{"compound": "wurtzite CoO(0001) with 5.7 bridging OH per nm² (a model of cobalt's native oxide)", "system": "reaction Ru(tmm)(CO)3 → C7H5O3Ru* + H* (by C-H scission; Ru(tmm)(CO)3 = tricarbonyl(trimethylenemethane)ruthenium) at a full inhibitor layer of butanethiol (bound by BuSH + OH* → C4H9S* + H2O; 5.7 per nm²), 1.40 nm² cell, gas at 10 Pa", "method": "transition-state theory on optB88-vdW//r2SCAN+rVV10", "remark": "not checked against measurements; a structure isn't fully relaxed; from a constrained structure, not a true saddle; the final products' energy is unknown; this method nearly closes the oxide's gap; with estimated vibrations", "log10 of the site-normalized net reaction rate in s⁻¹ at 150 °C, with competing channels neglected": -72.6, "log10 of the site-normalized net reaction rate in s⁻¹ at 250 °C, with competing channels neglected": -58.9, "log10 of the site-normalized net reaction rate in s⁻¹ at 350 °C, with competing channels neglected": -49.5}